DFT results

Crystal; Symmetry; Functional; ΔEf [eV/atom]
TaPCl; No. 8; r2SCAN+D3(BJ); -0.7